Computed values

ordered Cd0.5Zn0.5Te [P3m1] by r2SCAN+rVV10 → cadmium electric field gradient (V_zz) -0.68 ×10²¹ V/m², electric field gradient asymmetry η at the cadmium nucleus 0.00, zinc electric field gradient (V_zz) -0.43 ×10²¹ V/m², electric field gradient asymmetry η at the zinc nucleus 0.00, magnitude of the Zn quadrupole coupling constant 1.26 MHz, highest nuclear quadrupole resonance frequency of zinc 0.379 MHz
Na4MoO2N2 [P-1] by r²SCAN → 24 component of the elastic stiffness tensor in Voigt notation 9.9 GPa, 25 component of the elastic stiffness tensor in Voigt notation -0.2 GPa, 26 component of the elastic stiffness tensor in Voigt notation 3.8 GPa, 34 component of the elastic stiffness tensor in Voigt notation 0.6 GPa, 35 component of the elastic stiffness tensor in Voigt notation -13.3 GPa, 36 component of the elastic stiffness tensor in Voigt notation 4.5 GPa
Ba3Bi2O7 [I4/mmm] by r²SCAN → color coordinate L* 35, CIELAB a* -6, CIELAB b* -16, C* (CIELAB color) 17
Cr2O(PO4) [C2/c] by r2SCAN+U → ΔE_f -2.33 eV per atom
Ba2Mg3AgGe4 [P-4m2] by r²SCAN → nearest-neighbour Mg–Ge distance 2.70 Å, nearest-neighbour Ag–Ge distance 2.75 Å, nearest-neighbour Ba–Ge distance 3.55 Å
Hf6Co7Ga16 [Fm-3m] by r²SCAN → site-projected magnetic moment of Hf 0.09 μ_B
Sr6Mg2P [P21/c] by r²SCAN → 3p-projected electron count per P site in the occupied bands 5.0, DOS-weighted average of E − E_F over occupied P 3p states -2.38 eV
ilmenite-type MnSnO3 [R-3] by r2SCAN+U → mean Mn spin magnetic moment including the spin polarization it induces 5 μ_B
Zn2CrF6 [P21/c] by r2SCAN+U → 44 component of the elastic stiffness tensor in Voigt notation 23.8 GPa, 55 component of the elastic stiffness tensor in Voigt notation 30.7 GPa, 66 component of the elastic stiffness tensor in Voigt notation 26.1 GPa, 15 component of the elastic stiffness tensor in Voigt notation -17.2 GPa, 25 component of the elastic stiffness tensor in Voigt notation -5.7 GPa, 35 component of the elastic stiffness tensor in Voigt notation -4.6 GPa
V4Ru5Zn [P4/mmm] by r²SCAN (remark: metallic, and in good metals electrons carry most of the heat) → ratio of bulk modulus to shear modulus 2.22, v_l 6.37 km/s, S-wave velocity V_S 3.38 km/s, v_m 3.78 km/s, Θ_D 474 K, κ_L,min 1.3 W m⁻¹ K⁻¹
Sc4CoNi2Pt [R-3m] by r²SCAN → max. atomic-sphere spin moment m_s 1.42 μ_B
lanthanum oxyorthosilicate (La2SiO5) [P21/c] by r2SCAN shifted to the HSE06 gap → direct absorption onset at α = 1 μm⁻¹ 6.43 eV, calculated absorption threshold measured from the band-gap energy 0.20 eV, direct absorption onset at α = 10 μm⁻¹ 6.67 eV, absorption coefficient at 589 nm from direct transitions 0.00 per μm, theoretical maximum power conversion efficiency of a 0.5 μm thick solar cell from direct absorption 0.0 %
CaMoF5 [C2/c] by r2SCAN+U → paramagnetic Curie–Weiss temperature -0.084 K
BiAuTe [P3m1] by r2SCAN+rVV10 → color coordinate L* 92, CIELAB a* 0.00, CIELAB b* 1, C* (CIELAB color) 1
SmPd2Ge [Pnma] by r²SCAN → average QTAIM atomic volume of Sm 18.1 Å3, average QTAIM atomic volume of Pd 20.1 Å3, average QTAIM atomic volume of Ge 16.7 Å3
Pr2Zn5Pb [Cmcm] by r²SCAN → unscreened free-carrier plasma energy ħω_p 2.92 eV, minimum Drude plasma frequency over polarization directions 1.90 eV, energy of the lowest plasmon mode 13.12 eV, fraction of incident sunlight absorbed by an opaque specimen 43 %, luminous transmittance of a 10 nm thick film 22 %, width of the energy range where the principal components of Re ε differ in sign 0.00 eV
Y2Ru3Al [P63/mmc] by r²SCAN → d ln μ/d ln V of the magnetic moment μ 1.99, bulk modulus 141 GPa
SrMgIn6 [P4/mmm] by r²SCAN → width of the energy range where the principal components of Re ε differ in sign 0.00 eV, mean interband ε″ (800–2500 nm) 48
Y5Ga2Sn2 [Cmce] by r²SCAN → plasma frequency ω_p 1.94 eV, rms electron group velocity at E_F 2.82 ×10⁵ m/s, λ × ρ_0 40.0 ×10⁻¹⁶ Ω m², lowest plasma frequency ω_p 1.80 eV, maximum plasma frequency 2.10 eV, ρλ product along the best axis 33.6 ×10⁻¹⁶ Ω m²
TaSn2 [Fddd] by r²SCAN → mean interband ε″ (800–2500 nm) 34
SrFeIrO6 [P312] by r2SCAN+U → magnitude of the Fe spin magnetic moment with spin-orbit coupling 3.41 μ_B, magnitude of the Ir spin magnetic moment with spin-orbit coupling 0.94 μ_B
La2MgIr4Sb3 [P-4m2] by r²SCAN → ΔE_f -0.76 eV per atom
Cs2CoPd2S4 [Fmmm] by HSE → calculated direct band gap 2.11 eV
Ca3Cu2Al3 [Pnma] by r²SCAN → 3d-projected electron count per Cu site in the occupied bands 9.8, DOS-weighted average of E − E_F over occupied Cu 3d states -3.36 eV, 3p-projected electron count per Al site in the occupied bands 2.8, DOS-weighted average of E − E_F over occupied Al 3p states -1.94 eV
YNi3As2 [P-3m1] by r²SCAN → yttrium electric field gradient (V_zz) -1.05 ×10²¹ V/m², electric field gradient asymmetry η at the yttrium nucleus 0.00, arsenic electric field gradient (V_zz) 1.02 ×10²¹ V/m², electric field gradient asymmetry η at the arsenic nucleus 0.00, magnitude of the As quadrupole coupling constant 7.64 MHz, highest nuclear quadrupole resonance frequency of arsenic 3.82 MHz
LiFe(SeO4)2 [C2/m] by r2SCAN+U → hydrostatic pressure coefficient of the energy gap -47.5 meV/GPa, calculated band gap volume deformation potential 1.43 eV, calculated change in the smallest direct energy gap per unit volumetric strain 1.45 eV, d ln μ/d ln V of the magnetic moment μ 0.00, bulk modulus 30.0 GPa
Cd2Ga3CrO8 [R-3m] by HSE → largest absolute integrated magnetization in any Cr atomic sphere 2.51 μ_B
LaYMg17 [R3m] by r²SCAN → average QTAIM atomic volume of La 30.6 Å3, average QTAIM atomic volume of Y 24.4 Å3, average QTAIM atomic volume of Mg 16.4 Å3
NH4Li2Be2F7 [Pnma] by r²SCAN → hydrostatic pressure coefficient of the energy gap 199 meV/GPa, calculated band gap volume deformation potential -5.56 eV, calculated change in the smallest direct energy gap per unit volumetric strain -5.60 eV, bulk modulus 27.9 GPa
BaBr2·H2O [Pnma] by r2SCAN + SOC → hole-band spin splitting 0.00 meV, valence-band spin-splitting coefficient α 0.00 eV Å, conduction-band spin splitting 0.00 meV, CB spin-splitting coefficient α 0.00 eV Å
CaLa2GaO [P4/mmm] by r²SCAN → imaginary part of the interband dielectric function at 0.5 eV 5.9, imaginary part of the interband dielectric function at 0.75 eV 28, imaginary part of the interband dielectric function at 1 eV 35, imaginary part of the interband dielectric function at 1.25 eV 31, imaginary part of the interband dielectric function at 1.5 eV 20, imaginary part of the interband dielectric function at 2 eV 17
RbBaMnO4 [Pnma] by r2SCAN+U → ΔE_f -2.24 eV per atom